With r²SCAN, we obtain for the (H_i–N_i) defect complex in wurtzite GaN (P63mc, No. 186) (charge +1, C1 symmetry, local vibrational mode: the 5th highest of 7, mostly of atoms other than the defect's H and N) (remark: may lie within the host's longitudinal optical band) a modal KE fraction (N neighbor, 1.34 Å from defect N) of 0.65, a proportion of the vibrational mode's kinetic energy localised on the hydrogen of the defect of 0.03, a fraction of the mode's kinetic energy on a nearby Ga atom (larger contribution of 2 such atoms) of 0.02 and a modal KE fraction (nearby Ga, lower value of 2) of 0.02.

Calculations on the formation of CoCl and SiH3Cl from CoCl2 and SiH3 via gas-phase abstraction with ωB97X-D3(BJ) yield a Hirshfeld charge of Co in the first product of 0.31 e, a newly formed Si–Cl bond distance in product 2 of 2.05 Å, a second-product Mayer bond order for the newly created Si–Cl bond of 1.13 and a Hirshfeld atomic charge of Si in the second reaction product of 0.34 e.

With binary-encounter-Bethe (BEB) theory on Hartree-Fock orbitals with an ωB97M-V threshold, we obtain for gaseous Sn(allyl)Me3 (name: (allyl)trimethyltin) (remark: not checked against measurements) a peak electron-impact TICS of 20.3 Å² and an electron impact energy at maximum σ_ion of 70 eV.

With harmonic transition-state theory on optB88-vdW//rev-vdW-DF2, we obtain for the reaction Ru(CH2CHCH)* → Ru* + CH2CHCH* on Ru(0001) (remark: the same calculation in rev-vdW-DF2 missed its lab check on barriers) a log10 of the forward rate coefficient in s⁻¹ at 200 °C of 10.0, a log10 of the forward rate coefficient in s⁻¹ at 300 °C of 10.6, a log10 of the forward rate coefficient in s⁻¹ at 400 °C of 10.9 and a common logarithm of the rate constant of the back reaction in s⁻¹ per site, at 300 °C and unit coverages of 9.7.

Calculations on the band of the bend of GeH bonded to two Ge and two Si (2 modes per cell) at the reacting site after the step GeH3* → GeH* + H2(g) (at two bonded surface atoms (Ge-GeH3 and Ge-H)) on Si(110) covered with hydrogen except at the reacting site (1.3 nm² cell) with rev-vdW-DF2 (remark: the product may have lower forms) yield an intensity-weighted centroid of the harmonic frequencies of 546 1/cm.

Calculations on a Cl atom (in Cl2HHfSe; bonded to Hf; one of 2 alike) of the adsorbed product of the step O-HfCl3* + H2Se → O-HfCl2(SeH)* + HCl (earlier: HfCl4 binds at O-H and loses Cl as HCl) on silanol-terminated SiO2 (α-cristobalite, (101) face) with 4.9 single ≡Si–OH sites per nm² (coverage 0.61 per nm²) with HSE06 ΔSCF on r2SCAN+rVV10 geometries (remark: not checked against measurements; the product may have lower forms) yield a Cl 2p3/2 CLS vs. Hf-bonded Cl in gas-phase HfCl4 of -1.51 eV.

With r2SCAN+rVV10, we obtain for an S atom (bonded to 3 O and C) of intact adsorbed MeSO3H on monoclinic HfO2(-111) hydroxylated to 2.3 bridged and 2.3 terminal OH groups/nm² (coverage 0.76 per nm²) (remark: at best metastable, as a reacted form is lower) a shortest S-O bond distance of 1.45 Å, a maximum S–O bond length of 1.56 Å, a S-C bond distance of 1.75 Å and a height relative to the topmost heavy atom of the surface before adsorption of 1.2 Å.

With r2SCAN on r2SCAN+rVV10 geometries, we obtain for the reaction Si-N + H2 → Si-H + H-N of one molecule with one Si-N bond in hydrogenated amorphous silicon nitride (SiN:H) with 20% H (modelled as Si44N62H26) (at one 1.88 Å bond picked for a low transition state, with the attacked Si bonded to 4 N, and the leaving N to 3 Si at angles of 119° and 129° to the bond) (remark: barely checked against measurements; the glass is a bond-switching model; probably about 0.2 eV too low, to judge by coupled cluster on molecules) an E_a (from the molecule's lowest state next to the bond) of 0.98 eV.

Calculations on CH3CH(CH3)NCCH3* on Al-terminated θ-CuAl2(001) with rev-vdW-DF2 yield a total net Bader charge summed over the adsorbate atoms of -1.73 e, a Δφ on adsorption at 1.46 nm² per adsorbate of -0.31 eV and an ω_max of the adsorbate (harmonic) of 3010 1/cm.

Calculations on the gas-phase reaction GaH2(NH2) → GaH(NH2) + H with a collision-limit estimate on PBE0-D3(BJ) (remark: not checked against measurements) yield an upper-limit estimate of log10(k_∞ / s⁻¹) at T = 200 °C of -19.3, an upper-limit estimate of log10(k_∞ / s⁻¹) at T = 300 °C of -12.9 and an upper-limit estimate of log10(k_∞ / s⁻¹) at T = 400 °C of -8.4.

With rev-vdW-DF2, we obtain for F transfer from adsorbed SiF2I to the Ni/Si-terminated NiSi(010) surface (unit cell with b < a < c) to give SiFI* and F* (remark: this method missed its lab check) an activation energy from the adsorbed reactant of 0.41 eV.

Calculations on the (N_C–H_i) defect complex in 4H-SiC (4H polytype, charge 0, Cs symmetry, local vibrational mode: the highest of 4) with HSE06 at r2SCAN's lattice yield a vibrational frequency in the harmonic approximation of 1741 1/cm.

Calculations on the gas-phase dissociation BCl(NEt2) → B(NEt2) + Cl with CCSD(T)//ωB97X-D3(BJ) (remark: not checked against measurements) yield a BDE(0 K) of 3.65 eV.

Calculations on the reaction Ti(CH3NCH2)* → Ti* + CH3NCH2* on Al-terminated γ-TiAl(110) with harmonic transition-state theory on RPBE//rev-vdW-DF2 (remark: the surface itself rearranges; a much lower path may exist) yield a log10 of the forward rate coefficient in s⁻¹ at 200 °C of -7.0, a log10 of the forward rate coefficient in s⁻¹ at 300 °C of -3.5, a log10 of the forward rate coefficient in s⁻¹ at 400 °C of -1.1 and a common logarithm of the rate constant of the back reaction in s⁻¹ per site, at 300 °C and unit coverages of 8.2.

Calculations on the reaction cyclo[CH(SiCl)CHCHCHCH]* → (Cp)* + SiCl* on Si-terminated C49-TiSi2(021) (axes a < c < b) with RPBE//rev-vdW-DF2 yield an activation energy from the adsorbed reactant of 0.61 eV.

Calculations on the decomposition of surface-bound CH2CN to surface-bound CHCN and hydrogen adatom on Co(0001) with harmonic transition-state theory on rev-vdW-DF2 (remark: this method missed its lab check on barriers) yield a log10 of the forward rate coefficient in s⁻¹ at 200 °C of 5.2, a log10 of the forward rate coefficient in s⁻¹ at 300 °C of 6.6, a log10 of the forward rate coefficient in s⁻¹ at 400 °C of 7.6 and a common logarithm of the rate constant of the back reaction in s⁻¹ per site, at 300 °C and unit coverages of 7.0.

With rev-vdW-DF2, we obtain for the reaction 3/2 [RhCl3]2(g) + 7 SiH4(g) → Rh3Si4(s) + 3 SiHCl3(g) + 25/2 H2(g) (remark: this method missed its lab check, putting depositions too far uphill) a reaction energy (electronic) of -18.00 eV, a Gibbs free energy change at 200 °C for gaseous reactants and products each at 1 bar of -21.43 eV, a Gibbs free energy change at 300 °C for gaseous reactants and products each at 1 bar of -22.07 eV and a Gibbs free energy change at 400 °C for gaseous reactants and products each at 1 bar of -22.73 eV.

Calculations on Sc/Nb co-substituted Pca2₁ ZrO2 (Sc on 6.25% of cation sites, Nb on 6.25% of cation sites) (stress-free, one quasi-random Zr28Sc2Nb2O64 cell) with r2SCAN+rVV10 yield a CN_eff(Sc) of 6.6, a mean bond length of scandium atoms of 2.156 Å, a CN_eff(Zr) of 6.7, a mean bond length of zirconium atoms of 2.144 Å, a CN_eff(Nb) of 6.5 and a mean bond length of niobium atoms of 2.043 Å.

Calculations on the etch step *AlF + *NH + HCl(g) → *AlF-Cl + *NH-H (HCl splitting its H-Cl bond over AlF and NH) on (10-10) face of AlN with one F adsorbed on each topmost Al site and one H on each topmost N site (0.93 nm² cell) with HSE06-D3(BJ)//r2SCAN+rVV10 (remark: not checked against measurements; other bonds change too) yield an E(product) − E(separated reactants) at the best site found of 1.40 eV.

Calculations on the reaction CH3CH(C)NCHCNCCH* → CH3CH(C)NCHCNC* + CH* on Ni(111) with rev-vdW-DF2 (remark: the saddle has no imaginary mode on a rigid slab; the surface itself rearranges) yield a C···C distance in the TS, breaking bond of 2.08 Å, a Q_ads^TS (Bader, net) of -1.45 e and a ZPE(TS) − ZPE(reactant state) of -0.05 eV.

Calculations on dissociative electron ionisation of an isolated CF2I molecule giving neutral CFI, F⁺ and 2 outgoing electrons with ωB97M-V//ωB97X-D3(BJ) (remark: not checked against measurements) yield a thermochemical threshold E_th(0 K) of 21.57 eV.

With ωB97M(2)//PBE0-D3(BJ), we obtain for the gas-phase reaction TiCl3Br → TiCl2Br + Cl a bond dissociation enthalpy, ΔH_298 of 379.6 kJ/mol.

With rev-vdW-DF2//r2SCAN+rVV10, we obtain for the reaction Al* + 3 F* + 2 Al(CH3)3(g) → Al vacancy + 3 AlF(CH3)2(g) at a top Al atom (originally bonded to 2 O and 2 F) on non-crystalline Al2O3 with 7.2 F atoms per square nanometre (1.11 nm² cell) (remark: r2SCAN+rVV10 missed its lab check on which materials etch; one patch of a glass that a learned potential made; the surface is metastable, as it has a lower form) an overall ΔE per removed atom of 2.18 eV.

Calculations on the reaction HfCpCl3 → Hf(C5H5)Cl2* + Cl* (HfCpCl3 = trichloro(cyclopentadienyl)hafnium) at a full inhibitor layer of butanethiol (bound by BuSH → C4H9S* + ½ H2; 6.1 per nm²), less one molecule per cell, on clean Cu(111) (1.48 nm² cell) with rev-vdW-DF2//r2SCAN+rVV10 (remark: not checked against measurements; a product has no bond to the surface, and might desorb) yield an energy change of reaction from isolated reactants to adsorbed products of 1.08 eV.